Calculated properties

| Formula | Case | Functional | Remark | Result |
|---|---|---|---|---|
| bare Ru(0001) surface | ordered monolayer of the phosphonic acid C8H19O3P (R-PO(OH)2 → RPO3* + H2, R = octyl), 3.97 molecules per nm², 1 per cell | BEEF-vdW on rev-vdW-DF2 geometries | this kind of calculation missed its lab check; such changes were mostly too negative | coating-induced work function change -0.94 eV |
| bare Mo(110) surface | ordered monolayer of the phosphonic acid C12H24F3O3P (R-PO(OH)2 → RPO3H* + ½ H2, R = 12,12,12-trifluorododecyl), 3.58 molecules per nm², 1 per cell | r²SCAN+rVV10 on rev-vdW-DF2 geometries | this kind of calculation missed its lab check; such changes were mostly too negative | coating-induced work function change -0.96 eV |
| bare W(110) surface | ordered monolayer of the sulfonic acid C8H18O3S (R-SO3H → RSO3* + ½ H2, R = octyl), 4.04 molecules per nm², 2 per cell | rev-vdW-DF2 | this kind of calculation missed its lab check; such changes were mostly too negative | coating-induced work function change -3.29 eV |
| α-cristobalite SiO2(101) slab with a single-silanol surface coverage of 4.9 per nm² | ordered monolayer of the silanetriol C6H7F9O3Si (O-H* + R-Si(OH)3 → O-Si(OH)2R* + H2O, R = 1H,1H,2H,2H-perfluorohexyl), 2.45 molecules per nm², 1 per cell | BEEF-vdW on rev-vdW-DF2 geometries | this kind of calculation missed its lab check; such changes were mostly too negative; the silanes aren't cross-linked | work function change upon coating (vacuum level shift, no band bending) 0.72 eV |
| clean (0001) facet of α-phase Al2O3 | ordered monolayer of the phosphonic acid C8H19O3P (R-PO(OH)2 → RPO3H* + H*, R = octyl, H* on a surface anion), 2.56 molecules per nm², 1 per cell | optB88-vdW on rev-vdW-DF2 geometries | this kind of calculation missed its lab check; such changes were mostly too negative; protons moved, so the layer isn't quite the equation's product; includes a rearrangement of the surface | work function change upon coating (vacuum level shift, no band bending) -0.37 eV |
| bare Cu(100) surface | ordered monolayer of the carboxylic acid C11H5F17O2 (R-COOH → RCOO* + ½ H2, R = 1H,1H,2H,2H-perfluorodecyl), 2.25 molecules per nm², 1 per cell | optB88-vdW on rev-vdW-DF2 geometries | this kind of calculation missed its lab check; such changes were mostly too negative; noisy by about 0.05 eV | coating-induced work function change 0.16 eV |
| adsorbate-free monoclinic HfO2(-111) surface | ordered monolayer of the thiol C10H5F17S (R-SH → RS* + H*, R = 1H,1H,2H,2H-perfluorodecyl, H* on a surface anion), 3.44 molecules per nm², 3 per cell | r²SCAN+rVV10 on rev-vdW-DF2 geometries | this kind of calculation missed its lab check; such changes were mostly too negative; protons moved, so the layer isn't quite the equation's product | work function change upon coating (vacuum level shift, no band bending) 0.10 eV |
| clean anatase TiO2(101) surface | ordered monolayer of the amine C6H7N (R-NH2 → RNH2*, R = phenyl), 5.17 molecules per nm², 2 per cell | BEEF-vdW on rev-vdW-DF2 geometries | this kind of calculation missed its lab check; such changes were mostly too negative | work function change upon coating (vacuum level shift, no band bending) -2.34 eV |
| bare Co(0001) surface | ordered monolayer of the amine C18H39N (R-NH2 → RNH2*, R = octadecyl), 5.44 molecules per nm², 2 per cell | rev-vdW-DF2 | this kind of calculation missed its lab check; such changes were mostly too negative | coating-induced work function change -3.24 eV |
| bare monoclinic WO3(001) | ordered monolayer of the sulfonic acid C12H26O3S (R-SO3H → RSO3* + H*, R = dodecyl, H* on a surface anion), 1.84 molecules per nm², 1 per cell | rev-vdW-DF2 | this kind of calculation missed its lab check; such changes were mostly too negative; protons moved, so the layer isn't quite the equation's product | work function change upon coating (vacuum level shift, no band bending) -0.61 eV |
| clean TiN(100) surface | ordered monolayer of the thiol C12H26S (R-SH → RS* + ½ H2, R = dodecyl), 4.48 molecules per nm², 2 per cell | BEEF-vdW on rev-vdW-DF2 geometries | this kind of calculation missed its lab check; such changes were mostly too negative | coating-induced work function change 1.02 eV |
| adsorbate-free monoclinic ZrO2(-111) surface | ordered monolayer of the thiol C10H5F17S (R-SH → RS* + H*, R = 1H,1H,2H,2H-perfluorodecyl, H* on a surface anion), 2.25 molecules per nm², 1 per cell | rev-vdW-DF2 | this kind of calculation missed its lab check; such changes were mostly too negative | work function change upon coating (vacuum level shift, no band bending) 0.56 eV |
| bare Cu2O(111) | ordered monolayer of the phosphonic acid C11H25O4P (R-PO(OH)2 → RPO3H* + H*, R = 11-hydroxyundecyl, H* on a surface anion), 4.84 molecules per nm², 3 per cell | BEEF-vdW on rev-vdW-DF2 geometries | this kind of calculation missed its lab check; such changes were mostly too negative; a non-stoichiometric surface may be more stable; not every molecule is bonded to the surface; protons moved, so the layer isn't quite the equation's product; includes a rearrangement of the surface | work function change upon coating (vacuum level shift, no band bending) 0.03 eV |